cubic InZnBa$_{2}$ (110) (space group Fm-3m, #225), d$_{slab}$ = 14.5 Å | r2SCAN+SOC | work function Φ 2.61 eV
AgBrCl, neutral $\mathrm{V_{Ag}}$ center in a sheet, 36 atoms/cell | DFT-HSE06 (remark: doubtful: the run may have ended in a false, metastable or unconverged electronic or spin state) | DOS within ~0.4 eV of E$_{F}$ 0.569 states/eV per atom
tetragonal Mo$_{3}$Ti$_{5}$ (110) (space group P4/mmm, #123), d$_{slab}$ = 9.0 Å | PET-OMAD-S (machine-learned potential) | γ$_{surf}$ 2.06 J/m^2
tetragonal RuGeSi (100) (space group P4/nmm, #129), d$_{slab}$ = 10.2 Å | HISS+SOC | DOS within ~0.2 eV of E$_{F}$ 0.255 states/eV per atom
orthorhombic Hg$_{2}$Cd$_{2}$STe$_{3}$ (space group Pmm2, #25), $\mathrm{Se_{Te}}$ center (site 1 of 3), 1 out of 12 | DFT-r2SCAN | unit-cell edge length a 4.525 Å | unit-cell edge length b 4.525 Å | lattice constant c 12.64 Å | ⟨d$_{NN}$⟩ (dopant site, 4-fold coordination) 2.695 Å | relative change in mean atomic volume -1.145 %
rhombohedral Ga$_{4}$N$_{3}$P (11-20) (space group R3m, #160), d$_{slab}$ = 8.3 Å | DFT-r2SCAN | mean nearest-neighbour distance 1.960 Å | slab thickness d between the centres of the outermost atoms 8.157 Å | min. internuclear distance 1.844 Å
Sr2InAs2 (space group Cmc21), (100) surface, 4.3 Å film | MVS | work function Φ 3.52 eV
D022 Pd$_{3}$Ta (space group I4/mmm, #139), $\mathrm{Ni_{Ta}}$ center, 1 out of 9 | DFT-HSE06 | substitution energy E$_{sub}$ 1.47 eV
tetragonal tantalum diboride (110) (space group I4$_{1}$/amd, #141), d$_{slab}$ = 11.2 Å | PET-MAD-S 1.6 (machine-learned potential) | γ$_{surf}$ 2.05 J/m^2
ZnSiO3 (space group Ibam), Co substituting for Zn, 1 in 8 | DD-r2SCANH | theoretical widest DOS gap near the Fermi level E$_{F}$ 7.132 eV | theoretical energy of the lowest unoccupied state relative to the highest occupied state 7.132 eV | total spin magnetic moment of the cell 3 μ_B | largest local spin magnetic moment μ$_{spin}$ 2.688 μ_B
TaNi4Al5 (space group P4/mmm), (110) surface, 8.0 Å film | DFT-r2SCAN | work function Φ 4.64 eV
Cs2MnCl4 (space group C2/m), Bi substituting for Mn, 1 in 4 | DFT-PBEsol | total spin magnetic moment of the cell 4.001 μ_B | largest local spin magnetic moment μ$_{spin}$ 4.361 μ_B
tetragonal Rh$_{4}$ScLa$_{2}$P$_{3}$ (space group P-4m2, #115), neutral $\mathrm{La_{i}}$ center, pure-element reservoirs, 30-atom supercell | mBEEF (remark: doubtful: it includes the strain energy of another functional's geometry) | formation enthalpy 3.93 eV
hexagonal Sn$_{2}$Pt$_{4}$YCa (space group P-6m2, #187) | r2SCAN-L | DOS within ~0.4 eV of E$_{F}$ 0.481 states/eV per atom
MnMg$_{2}$Cl$_{6}$, atomically thin sheet | HISS | ionization energy 8.62 eV
hexagonal Al$_{2}$InP$_{2}$As (space group P6$_{3}$mc, #186) | DFT (LDA) (remark: doubtful: it includes the strain energy of another functional's geometry) | formation energy per atom -0.41 eV atom⁻¹